Simulation summary

| formula | symmetry | system | functional | remark | result |
|---|---|---|---|---|---|
| clean Mo(110) surface | - | tricarbonyl(cycloheptatriene)molybdenum adsorbed on a full inhibitor layer of acetylacetone (enol) (bound by Hacac → C5H7O2* + ½ H2; 3.3 per nm²), less one molecule per cell,, 1.54 nm² surface unit cell, gas-phase pressure of 10 Pa | transition-state theory on rev-vdW-DF2//r²SCAN+rVV10 | not checked against measurements; with estimated vibrations | log₁₀ of the equilibrium fractional surface coverage of the undissociated molecule at 250 °C, reactions excluded -4.5 |
| TiCl₄ adsorption on Ge(100)-2×1 with a single H on each atom of every dimer | - | not dissociated, surface concentration 0.78E14 cm-2 | ωB97M-V//r²SCAN+rVV10 | not checked against measurements | energy of adsorption, negative when adsorption is favorable -0.53 eV |
| IrF* dissociation to Ir* and F* on Ir(211) at a preadsorbed B coverage of 16.4 nm⁻² | - | supercell area of 1.09 nm² | r²SCAN+rVV10//rev-vdW-DF2 | this method puts whole depositions too far uphill; the surface itself rearranges; an adsorbed state may be short-lived | reaction energy with each species adsorbed separately -1.11 eV |
| the gas-phase reaction Hf(SiH3)(NMe2)3 → Hf(NMe2)3 + SiH3 | - | - | a collision-limit estimate on ωB97M(2)//PBE0-D3(BJ) | not checked against measurements | log10 of an upper bound on the high-pressure rate constant in s⁻¹ at 200 °C -15.1; log10 of an upper bound on the high-pressure rate constant in s⁻¹ at 300 °C -9.2; log10 of an upper bound on the high-pressure rate constant in s⁻¹ at 400 °C -5.1 |
| gas-phase ion-pair formation e⁻ + InMe2(OMe) → InMe2⁺ + OCH3⁻ + e⁻ | - | - | r²SCAN-D4//ωB97X-D3(BJ) | not checked against measurements | thermodynamic threshold (T = 0 K) 7.66 eV |
| clean W(110) surface | - | reaction Hf(NMe2)4 → C8H23HfN4* + H* (by C-H scission; Hf(NMe2)4 = tetrakis(dimethylamido)hafnium) at a full inhibitor layer of acetic acid (bound by AcOH → C2H3O2* + ½ H2; 7.4 per nm²), 1.48 nm² surface unit cell, gas-phase pressure of 10 Pa | transition-state theory on r²SCAN+rVV10 | not checked against measurements; the inhibitors move aside, over an unknown barrier; with estimated vibrations | Arrhenius Ea of the reaction from the adsorbed state at 250 °C 2.44 eV; log10(A / s⁻¹) for the reaction from the adsorbed state at 250 °C 8.5; base-10 logarithm of the unimolecular rate constant from the adsorbed state in s⁻¹ at 250 °C -15.0; log kb (base 10, backward reaction, s⁻¹) at 250 °C 1.7; log10 of the probability of reaction per gas-surface collision at 250 °C -29.3 |
| alpha-quartz SiO₂ | - | substitutional carbon impurity at the oxygen site, spin magnetic moments of 1 and 2 μB in charge states +1 and 0, respectively, metastable in charge state 0 | HSE06 | one charge is never the lowest (negative U); one vibration describes it poorly; such values missed their lab check | Huang–Rhys factor on the q = +1 potential energy surface, starting from the q = 0 structure 91; effective phonon energy ħΩ in charge state +1, along the +1/0 configuration coordinate 24 meV; effective phonon energy ħΩ in charge state 0, along the +1/0 configuration coordinate 16 meV; photoluminescence linewidth at 0 K for recombination of a valence-band hole with the defect in charge state 0 0.53 eV |
| N in place of one Ru atom 1.3 Å below the Al-terminated RuAl(100) surface | - | N relaxes off the site | BEEF-vdW on rescaled rev-vdW-DF2 geometries | the same calculation in rev-vdW-DF2 missed its lab check on pure metals | E_subst for N replacing Ru, with μ(N) = E(NH₃, gas) − (3/2)E(H₂, gas) and μ(Ru) = E(solid Ru) per atom 1.26 eV; impurity segregation energy, E(this site) − E(same site type 4.3 Å deep) -1.96 eV |
| a free-standing (001) film of 2 cation layers cut from polar orthorhombic (Pca21) HfO2 | - | polar axis c, bare, faces named by its polarization as cut | r²SCAN+rVV10 | not checked against measurements; the film left that phase as it relaxed, and what it became depends on the search | excess normal force per unit width per face along the 5.01 Å cell edge (positive in tension) 0.61 N/m; half the slab's total excess 2D stress perpendicular to the 5.01 Å lattice vector (tensile positive) 1.43 N/m; magnitude of the excess shear force per unit length per face along the 5.01 Å cell edge 5.04 N/m |
| gaseous pivalic acid (tBuCOOH) | - | C atom (bonded to 2 O and C), molecule in isolation | PBEsol ΔSCF on r²SCAN+rVV10 geometries | - | EB(C 1s) (E_vac = 0, calibrated to one experimental line) 294.51 eV; C 1s chemical shift referenced to the carbon atom bonded to 4 H in the free CH₄ molecule 3.67 eV |
| amorphous oxide with a metal composition of In:Ga:Zn = 1:3:6 | - | Ga atom (bonded to 4 O; 3.99 Å from the defect) at interstitial H (charge +1; as a hydroxyl; nearest metals Zn at 2.4 Å, Ga at 2.4 Å, Ga at 2.5 Å, Ga at 2.5 Å and Zn at 2.6 Å) | r2SCAN | not checked against measurements; a learned potential made the glass; includes a lasting rearrangement of the glass; without the cell's charged background, about 0.2 eV higher per unit of positive charge; with the core hole its sign may differ | ΔEB(Ga 1s, initial state) with respect to the pristine-film Ga average 0.17 eV; ΔEB(Ga 1s, initial state) with respect to the same site in the defect-free cell -0.09 eV |
| a-TiO₂ (4.1 OH/nm²) | - | tricarbonyl(cycloheptatriene)molybdenum adsorbed, surface cell area 1.46 nm² | r²SCAN+rVV10 | not checked against measurements; one patch of a glass that a learned potential made | molecular adsorption energy (negative if bound) -1.10 eV |
| clean Pt(111) surface | - | reaction Ru(chd)(CO)3 → C9H7O3Ru* + H* (by C-H scission; Ru(chd)(CO)3 = tricarbonyl(1,3-cyclohexadiene)ruthenium), 1.07 nm² surface unit cell, gas-phase pressure of 10 Pa | transition-state theory on r²SCAN+rVV10 | this method missed its lab check on sticking probabilities; assumes that the H is carried off; its electronic state is in doubt; other bonds change too; the adsorbed molecule has a nearly broken bond; with estimated vibrations | log10 of the net turnover frequency in s⁻¹ at 150 °C, neglecting competing reactions 4.2; log10 of the net turnover frequency in s⁻¹ at 250 °C, neglecting competing reactions 4.2; log10 of the net turnover frequency in s⁻¹ at 350 °C, neglecting competing reactions 4.1; log10 of the net turnover frequency in s⁻¹ at 450 °C, neglecting competing reactions 4.1 |
| gas-phase dissociative ionization e⁻ + AsEt → As + C2H5⁺ + 2 e⁻ | - | - | r²SCAN-D4//ωB97X-D3(BJ) | not checked against measurements | thermodynamic threshold (T = 0 K) 10.46 eV |
| gas-phase dissociation RuMe(CO)⁺ → RuMe⁺ + CO | - | - | ωB97M-V//ωB97X-D3(BJ) | not checked against measurements; a ground state's spin is unsure | dissociation energy (T = 0 K) 1.95 eV |
| H interstitial near the SiO₂/4H-SiC(11̄00) interface | - | 1.8 Å into the amorphous SiO2 from interface 1, bonded to 1 O at charge +1, bonded to 1 O at charge -1, Fermi level at the VBM of 4H-SiC, against H2 molecules | HSE06 | one site in one model; not checked against measurements | formation energy for a defect charge of +1 -0.97 eV |
| Ru | P6₃/mmc | hop of a single Ir impurity into an adjacent Ru vacancy, jump vector (1, 1, 0) in fractional coordinates, jump length 2.7 Å | PBEsol + a wind-force scattering model | the same calculation in r2SCAN missed its lab check; its sign is often wrong in transition metals | wind effective charge–resistivity product K for current along the hop direction (negative if the atom is pushed with the electrons) 53 uOhm cm |
| monoclinic ZrO₂ | P2₁/c | substitutional titanium impurity at the zirconium site, charge +2, spin 1, about C1 symmetry, nucleus: O with 3 Zr at 2.02 to 2.24 Å, 2.73 Å from the atom with the most spin | HSE06 | a lower, rearranged state exists | ¹⁷O principal hyperfine coupling constant (smallest in magnitude) -0.24 MHz; ¹⁷O principal hyperfine coupling constant (middle by magnitude) -7.87 MHz; ¹⁷O principal hyperfine coupling constant (largest in magnitude) -10.5 MHz; core-polarisation term of the isotropic ¹⁷O HFCC 4.80 MHz |
| clean TiN(100) | - | O atom (bonded to Ti of the surface) of reacted N2O (split into N2 (on Ti) and O (on Ti)), adsorbate coverage of 0.86 per nm² | PBEsol ΔSCF on r²SCAN+rVV10 geometries | not checked against measurements; other products may be lower | ΔBE(O 1s) vs. O bonded to N in N₂O(g) (adsorbate-free surface work function Φ added) -9.83 eV |
| diamond cubic Si | Fd3̄m | sulfur on a lattice site adjacent to boron on a lattice site, charge 0, spin 1/2, about C3v symmetry, nucleus: S with 3 Si at 2.32 to 2.33 Å, part of the defect, 3.06 Å from the atom with the most spin | PBEsol on HSE06 geometries | probably depends on the cell's size; the isotropic part lacks core polarization | isotropic hyperfine parameter a for ³³S 135 MHz; dipolar part T of the ³³S hyperfine tensor (A∥ = A_iso + 2T) -0.09 MHz |
| ZnInGaO₄ | R3m | substitutional platinum impurity at the gallium site | HSE06 | - | nearest-neighbour distance dNN of Pt (neighbour: O), charge -1 2.00 Å; magnitude of the Pt displacement from its lattice site for defect charge -1 0.49 Å |
| amorphous oxide with a metal composition of In:Ga:Zn = 4:1:1 | - | In atom (bonded to 6 O at 2.12 to 2.61 Å), defect-free, melt-quenched sample 3 | r2SCAN | such values missed their lab check, which had only other elements; a learned potential made the glass; the sign means little, as η is near 1 | ¹¹⁵In C_Q -154 MHz; electric field gradient asymmetry parameter 0.97 |
| amorphous oxide with a metal composition of In:Ga:Zn = 1:2:1 | - | In atom (bonded to 6 O; 2.89 Å from the defect) at interstitial H (charge -1; as H on metal; nearest metals Zn at 1.6 Å, In at 1.9 Å, Ga at 2.8 Å, In at 2.9 Å and In at 2.9 Å) | r2SCAN | such values missed their lab check, which had only other elements; a learned potential made the glass; usually not the lowest form at this charge | ¹¹⁵In C_Q 292 MHz; electric field gradient asymmetry parameter 0.71 |
| Al | Fm3̄m | (111) cleavage through a layer of substitutional Pt on Al sites, Pt areal density 3.63 nm⁻², i.e. 1 per 4 in-plane primitive cells, uncharged cell, interlayer spacing 2.30 Å at the cut | r²SCAN+rVV10 on r²SCAN geometries | not checked against measurements | change in the work of rigid separation from the pure host value, per platinum atom 0.24 eV; critical stress σc for rigid cleavage, estimated at the r²SCAN peak-stress opening 15.5 GPa; relative change in maximum cleavage stress with respect to the pristine crystal, estimated at the separation where the r²SCAN traction peaks 10.7 % |